DFT results

According to r²SCAN, Co₅Rh₁₆Ge₇ (P4/mmm, no. 123) has a max. atomic moment of 2.37 μB, a magnetisation μ_0M of 0.50 T, an absolute spin polarisation at the Fermi level of 5 % and an energy by which FM order is favored over the best competing order of 44 meV per magnetic atom.

At the r²SCAN level, the (331) facet of ThZrO₄ (Fd3̄m, no. 227) shows a γ_surf of 1.01 J/m².